DFT results

We ran DFT (r2SCAN) on NpLiCsS3 in No. 63 and found that its calculated direct band gap is 1.22 eV.

When RbMgI2Br in P4/mbm is calculated with hybrid DFT (HSE06), the calculated direct band gap is 2.71 eV.

When Hf2SrRaO6 in No. 132 is calculated with hybrid DFT (HSE06), the calculated direct band gap is 5.31 eV.

When VLiN2 in No. 129 is calculated with hybrid DFT (HSE06), the calculated direct band gap is 0.78 eV.